Simulation summary

r2SCAN+DMFT at 600 K, paramagnetic predicts that Sr12Co5FeGa6As6O18 (C222, no. 21) (double counting: following, bands: r2scan, kelvin: 600) has a DMFT-calculated electronic gap of the paramagnet of 0.0 eV, a maximum persistent local magnetic moment along one axis in the paramagnetic state (DMFT) of 0.50 Bohr magnetons and a max. local √⟨m_z²⟩ (DMFT) of 2.04 Bohr magnetons.